According to AM05, Sc₂SiGeO₇ (#4) (remark: doubtful: it includes the strain energy of another functional's geometry) has an energy of mixing from Sc2Si2O7 and Sc2Ge2O7 in the P21/c structure of 6.427 meV/atom.